HSE06 hybrid DFT gives TlBaO2Br (space group Cmcm) a formation enthalpy of -1.57 eV/atom.
DFT (PBE) predicts that Mn2Fe2Co5Sn (space group R-3m) has a formation enthalpy of -0.06 eV/atom.
DFT (PBE) gives CsSbSiS4 (space group P2_1, No. 4) a formation enthalpy of -0.78 eV/atom.
r2SCAN meta-GGA gives SmMgIn (space group P-62m, No. 189) a formation enthalpy of -0.54 eV/atom.